| Formula | System | Theory | Remark | Result |
|---|---|---|---|---|
| amorphous InGaZnO4 | Ga atom (with a share of the trapped electrons; neighbours O at 1.85, 1.90 and 1.93 Å; nearest metal In at 2.91 Å; 3.12 Å from the defect) at an O vacancy holding one H (charge -1; as H on metal; the missing O was bonded to 2 In and 1 Ga; nearest metals In at 1.9 Å, In at 2.5 Å, Ga at 3.1 Å, Ga at 3.7 Å and Ga at 3.8 Å) | LAK on r2SCAN geometries | such values missed their lab check; a learned potential made the glass; it may ionize in a larger cell; metals trap two of the electrons, and in HSE06 such forms are almost never as stable as charge +1 | C_Q (e²qQ/h) of ⁷¹Ga 10.9 MHz; asymmetry parameter of the nuclear quadrupole interaction 0.73 |
| Ga2O3 in the amorphous phase | Ga atom (bonded to 5 O; to 4 O without the defect; 3.58 Å from the defect) at interstitial H (charge -1; as H on metal; nearest metals Ga at 1.5 Å, Ga at 2.9 Å, Ga at 2.9 Å, Ga at 3.0 Å and Ga at 3.0 Å) | r²SCAN | such values missed their lab check; a learned potential made the glass; usually not the lowest form at this charge; includes a lasting rearrangement of the glass; the sign means little, as η is near 1 | C_Q (e²qQ/h) of ⁷¹Ga 17.6 MHz; asymmetry parameter of the nuclear quadrupole interaction 0.97 |
| a-In–Ga–Zn–O with cation ratio In:Ga:Zn = 2:2:1 | Ga atom (bonded to 4 O; 2.49 Å from the defect) at interstitial H (charge -1; as a hydroxyl; nearest metals Zn at 2.5 Å, Ga at 2.5 Å, In at 2.7 Å, Ga at 2.8 Å and Ga at 2.8 Å) | HSE06 on r2SCAN geometries | such values missed their lab check; a learned potential made the glass; metals trap two of the electrons, and in HSE06 such forms are almost never as stable as charge +1 | C_Q (e²qQ/h) of ⁷¹Ga -12.7 MHz |
| amorphous In-Ga-Zn oxide (In:Ga:Zn = 3:1:2) | Ga atom (bonded to 4 O; 2.59 Å from the defect) at an O vacancy (charge +2; the missing O was bonded to 2 In and 1 Ga; nearest metals In at 2.3 Å, In at 2.4 Å, Ga at 2.6 Å, Zn at 3.4 Å and Ga at 3.5 Å) | HSE06 on r2SCAN geometries | such values missed their lab check; a learned potential made the glass | C_Q (e²qQ/h) of ⁷¹Ga -19.7 MHz |
| a-In–Ga–Zn–O with cation ratio In:Ga:Zn = 2:1:1 | Ga atom (bonded to 4 O; 3.65 Å from the defect) at an O vacancy (charge 0; the missing O was bonded to 1 In, 1 Ga and 1 Zn; nearest metals Ga at 1.5 Å, In at 1.7 Å, Zn at 2.0 Å, Ga at 3.1 Å and Zn at 3.5 Å) | LAK on r2SCAN geometries | such values missed their lab check; a learned potential made the glass | C_Q (e²qQ/h) of ⁷¹Ga 8.3 MHz |
| amorphous In-Ga-Zn oxide (In:Ga:Zn = 1:2:1) | Ga atom (bonded to 4 O; to 5 O without the defect; 2.49 Å from the defect) at an O vacancy (charge 0; the missing O was bonded to 1 In, 2 Ga and 1 Zn; nearest metals Ga at 1.6 Å, In at 1.7 Å, Ga at 2.5 Å, Zn at 2.6 Å and In at 3.8 Å) | r²SCAN | such values missed their lab check; a learned potential made the glass | C_Q (e²qQ/h) of ⁷¹Ga -23.1 MHz; asymmetry parameter of the nuclear quadrupole interaction 0.33 |
| amorphous In-Ga oxide (In:Ga = 1:5) | Ga atom (bonded to 5 O at 1.92 to 2.03 Å), defect-free, quenched sample 1 | r²SCAN | such values missed their lab check; a learned potential made the glass | C_Q (e²qQ/h) of ⁷¹Ga 19.6 MHz; asymmetry parameter of the nuclear quadrupole interaction 0.73 |
| a-Ga-Zn-O (cation ratio Ga:Zn = 2:1) | Ga atom (bonded to 4 O at 1.82 to 1.98 Å), defect-free, quenched sample 2 | r2SCAN with semicore states | such values missed their lab check; a learned potential made the glass | C_Q (e²qQ/h) of ⁷¹Ga 28.9 MHz |
| a-In–Ga–Zn–O with cation ratio In:Ga:Zn = 3:1:1 | Ga atom (bonded to 4 O at 1.78 to 2.12 Å), defect-free, quenched sample 4 | HSE06 on r2SCAN geometries | such values missed their lab check; a learned potential made the glass | C_Q (e²qQ/h) of ⁷¹Ga 38.4 MHz |
| amorphous In-Ga-Zn oxide (In:Ga:Zn = 1:3:2) | Ga atom (bonded to 5 O at 1.85 to 2.07 Å), defect-free, quenched sample 4 | r²SCAN | such values missed their lab check; a learned potential made the glass | C_Q (e²qQ/h) of ⁷¹Ga -15.7 MHz; asymmetry parameter of the nuclear quadrupole interaction 0.17 |
| a-Ga-Zn-O (cation ratio Ga:Zn = 5:1) | Ga atom (bonded to 4 O; 3.62 Å from the defect) at interstitial H (charge -1; as a hydroxyl; nearest metals Zn at 2.4 Å, Ga at 2.4 Å, Ga at 2.9 Å, Ga at 3.1 Å and Ga at 3.6 Å) | LAK on r2SCAN geometries | such values missed their lab check; a learned potential made the glass; metals trap two of the electrons, and in HSE06 such forms are almost never as stable as charge +1; includes a lasting rearrangement of the glass | C_Q (e²qQ/h) of ⁷¹Ga -13.5 MHz |
| a-In–Ga–Zn–O with cation ratio In:Ga:Zn = 2:3:1 | Ga atom (bonded to 4 O at 1.83 to 1.85 Å), defect-free, quenched sample 1 | HSE06 on r2SCAN geometries | such values missed their lab check; a learned potential made the glass | C_Q (e²qQ/h) of ⁷¹Ga 13.6 MHz |
| a-In-Ga-O (cation ratio In:Ga = 1:1) | Ga atom (bonded to 4 O at 1.84 to 1.89 Å), defect-free, quenched sample 2 | r2SCAN with semicore states | such values missed their lab check; a learned potential made the glass | C_Q (e²qQ/h) of ⁷¹Ga 11.1 MHz |
| a-In–Ga–Zn–O with cation ratio In:Ga:Zn = 1:4:1 | Ga atom (bonded to 4 O; 3.92 Å from the defect) at an O vacancy holding one H (charge -1; as H on metal; the missing O was bonded to 1 In and 2 Ga; nearest metals Ga at 1.4 Å, In at 1.9 Å, Ga at 2.1 Å, In at 3.4 Å and Ga at 3.5 Å) | r²SCAN | such values missed their lab check; a learned potential made the glass; metals trap two of the electrons, and in HSE06 such forms are almost never as stable as charge +1 | C_Q (e²qQ/h) of ⁷¹Ga 13.6 MHz; asymmetry parameter of the nuclear quadrupole interaction 0.69 |